According to HSE06, Cs2WOCl5 [I4mm] has a sizes of the largest moments within atomic spheres (W) of 0.31 μB.
According to HSE06, NbO6Sr2Zn [R-3, #148] has a sizes of the largest moments within atomic spheres (O) of 0.15 μB and a sizes of the largest moments within atomic spheres (Zn) of 0.13 μB.
At the HSE06 level, MnHfCl6 [R-3] shows a sizes of the largest moments within atomic spheres (Mn) of 4.50 μB.
According to HSE06, Ba2H6MnO6 [P21/c, #14] has a sizes of the largest moments within atomic spheres (Mn) of 4.23 μB.
At the HSE06 level, MgNi4O9 [P2/c, #13] shows a sizes of the largest moments within atomic spheres (Ni) of 1.66 μB and a sizes of the largest moments within atomic spheres (O) of 0.40 μB.
At the HSE06 level, BaFe2Nb2O9 [Fmm2] shows a sizes of the largest moments within atomic spheres (Fe) of 3.77 μB and a sizes of the largest moments within atomic spheres (O) of 0.22 μB.
According to HSE06, spinel Ni2CoO4 [Fd-3m] has a sizes of the largest moments within atomic spheres (Co) of 2.95 μB, a sizes of the largest moments within atomic spheres (Ni) of 1.44 μB and a sizes of the largest moments within atomic spheres (O) of 0.20 μB.
According to HSE06, ClCr3O12Sr5 [P63, #173] has a sizes of the largest moments within atomic spheres (Cr) of 0.78 μB.
At the HSE06 level, brownmillerite-type Ca2FeGaO5 shows a sizes of the largest moments within atomic spheres (Fe) of 3.95 μB.
According to HSE06, Cs4CuGe2O7 [P-1, #2] has a sizes of the largest moments within atomic spheres (Cu) of 0.70 μB.
According to HSE06, Ca2CoO6Ta [P21/m, #11] has a sizes of the largest moments within atomic spheres (Co) of 3.08 μB.
According to HSE06, CoF6Fe [P-1, #2] has a sizes of the largest moments within atomic spheres (Fe) of 4.10 μB and a sizes of the largest moments within atomic spheres (Co) of 3.21 μB.
At the HSE06 level, Br6LiTlU [P-31c, #163] shows a sizes of the largest moments within atomic spheres (U) of 1.94 μB.
According to HSE06, F5Fr2Ti [Pmmm, #47] has a sizes of the largest moments within atomic spheres (Ti) of 0.71 μB.
According to HSE06, CuFNaO4S [C2/c, #15] has a sizes of the largest moments within atomic spheres (Cu) of 0.80 μB.
At the HSE06 level, O6OsSrTi [C2, #5] shows a sizes of the largest moments within atomic spheres (Os) of 0.85 μB.
According to HSE06, Bi2NiRuO6 [P21/c] has a sizes of the largest moments within atomic spheres (Ni) of 1.70 μB, a sizes of the largest moments within atomic spheres (Ru) of 1.10 μB and a sizes of the largest moments within atomic spheres (O) of 0.13 μB.
At the HSE06 level, FrS2Yb [R-3m, #166] shows a sizes of the largest moments within atomic spheres (Yb) of 0.97 μB.
According to HSE06, Cl5FeNaTl [C2/c, #15] has a sizes of the largest moments within atomic spheres (Fe) of 3.94 μB and a sizes of the largest moments within atomic spheres (Cl) of 0.15 μB.
At the HSE06 level, Ag7CoF12 [P-1, #2] shows a sizes of the largest moments within atomic spheres (Co) of 3.17 μB, a sizes of the largest moments within atomic spheres (Ag) of 0.52 μB and a sizes of the largest moments within atomic spheres (F) of 0.12 μB.
At the HSE06 level, LiNiO4Sn [Imma, #74] shows a sizes of the largest moments within atomic spheres (Ni) of 0.91 μB.
According to HSE06, Cl2Cu3O4Ra2 [I4/mmm, #139] has a sizes of the largest moments within atomic spheres (Cu) of 0.72 μB.
According to HSE06, BrI7Sc3 [P3m1, #156] has a sizes of the largest moments within atomic spheres (Sc) of 0.22 μB.
At the HSE06 level, Ca2FeAl2Si4BO16 [P-1] shows a sizes of the largest moments within atomic spheres (Fe) of 3.99 μB and a sizes of the largest moments within atomic spheres (O) of 0.13 μB.